one Br atom on free-standing pristine monolayer 1H-WS2
functional: transition-state theory on HSE06-D3(BJ) on r2SCAN+rVV10 geometries
remark: not checked against measurements; bonds of the sheet break open; new bonds form within the sheet; the atom probably desorbs more easily than it passes; rough, by a factor of ten or more; no tunnelling
decimal logarithm of the 25 °C crossing rate in s⁻¹ over the through-sheet barrier from the as-landed state: -147.9
decimal logarithm of the 400 °C crossing rate in s⁻¹ over the through-sheet barrier from the as-landed state: -59.4

one B atom on free-standing monolayer 1H-WSe2 with two Se vacancies, one in each face and as close as they can be
functional: transition-state theory on r2SCAN+rVV10
remark: not checked against measurements; bonds of the sheet break open; only between two bound sites, not for getting free; leaving the opening costs more; rough, by a factor of ten or more; no tunnelling
decimal logarithm of the 25 °C crossing rate in s⁻¹ over the through-sheet barrier from the as-landed state: 5.3
log10 of the frequency factor in s⁻¹ for through-sheet crossing from the as-landed state at 25 °C: 12.9
decimal logarithm of the 400 °C crossing rate in s⁻¹ over the through-sheet barrier from the as-landed state: 9.6
log10 of the frequency factor in s⁻¹ for through-sheet crossing from the as-landed state at 400 °C: 12.9

single bromine atom on a suspended graphene membrane with one six-membered ring removed and the 6 pore-rim atoms replaced by nitrogen
functional: transition-state theory on HSE06-D3(BJ) on r2SCAN+rVV10 geometries
remark: not checked against measurements; rough, by a factor of ten or more; no tunnelling
decimal logarithm of the 25 °C crossing rate in s⁻¹ over the through-sheet barrier from the as-landed state: -1.7
decimal logarithm of the 400 °C crossing rate in s⁻¹ over the through-sheet barrier from the as-landed state: 6.0

one P atom on free-standing monolayer 1H-WS2 with two S vacancies, one in each face and as close as they can be
functional: transition-state theory on RPBE-D3(0) on r2SCAN+rVV10 geometries
remark: not checked against measurements; bonds of the sheet break open; only between two bound sites, not for getting free; leaving the opening costs more; rough, by a factor of ten or more; no tunnelling
decimal logarithm of the 25 °C crossing rate in s⁻¹ over the through-sheet barrier from the as-landed state: -29.2
decimal logarithm of the 400 °C crossing rate in s⁻¹ over the through-sheet barrier from the as-landed state: -5.8

one Ar atom on free-standing graphene with a divacancy rebuilt as three pentagons and three heptagons
functional: transition-state theory on r2SCAN+rVV10
remark: not checked against measurements; bonds of the sheet break open; the path crosses beside the opening; rough, by a factor of ten or more; no tunnelling
log10 of the crossing frequency in s⁻¹ through a single pore from the gas at 1 bar, 25 °C: -345.4
log10 of the pre-exponential factor in s⁻¹ for permeation per pore from the gas at 1 bar and 25 °C: 4.7
log10 of the crossing frequency in s⁻¹ through a single pore from the gas at 1 bar, 400 °C: -150.0
log10 of the pre-exponential factor in s⁻¹ for permeation per pore from the gas at 1 bar and 400 °C: 5.1

one chlorine atom on free-standing monolayer hexagonal BN with a four-atom pore made by removing one B and its three neighbours
functional: transition-state theory on RPBE-D3(0) on r2SCAN+rVV10 geometries
remark: not checked against measurements; bonds of the sheet break open; only between two bound sites, not for getting free; leaving the opening costs more; rough, by a factor of ten or more; no tunnelling
decimal logarithm of the 25 °C crossing rate in s⁻¹ over the through-sheet barrier from the as-landed state: -6.6
decimal logarithm of the 400 °C crossing rate in s⁻¹ over the through-sheet barrier from the as-landed state: 3.7

one H2S molecule on free-standing graphene with a ten-atom hole (two fused rings) whose 8 rim atoms each carry one H
functional: transition-state theory on HSE06-D3(BJ) on r2SCAN+rVV10 geometries
remark: not checked against measurements; a lower path may be missing; rough, by a factor of ten or more; no tunnelling
log10 of the crossing frequency in s⁻¹ through a single pore from the gas at 1 bar, 25 °C: -3.4
log10 of the crossing frequency in s⁻¹ through a single pore from the gas at 1 bar, 400 °C: 1.5

individual Br atom on a defect-free, free-standing trigonal prismatic (1H) MoS$_2$ monolayer
functional: transition-state theory on rev-vdW-DF2 on r2SCAN+rVV10 geometries
remark: not checked against measurements; bonds of the sheet break open; new bonds form within the sheet; the top may be in a higher spin state; the atom probably desorbs more easily than it passes; rough, by a factor of ten or more; no tunnelling
decimal logarithm of the 25 °C crossing rate in s⁻¹ over the through-sheet barrier from the as-landed state: -128.9
decimal logarithm of the 400 °C crossing rate in s⁻¹ over the through-sheet barrier from the as-landed state: -50.9

one He atom on free-standing graphene with a trivacancy
functional: transition-state theory on r2SCAN+rVV10
remark: not checked against measurements; assumes that the spin changes freely; rough, by a factor of ten or more; no tunnelling
log10 of the crossing frequency in s⁻¹ through a single pore from the gas at 1 bar, 25 °C: -17.1
log10 of the pre-exponential factor in s⁻¹ for permeation per pore from the gas at 1 bar and 25 °C: 5.8
log10 of the crossing frequency in s⁻¹ through a single pore from the gas at 1 bar, 400 °C: -3.8
log10 of the pre-exponential factor in s⁻¹ for permeation per pore from the gas at 1 bar and 400 °C: 6.3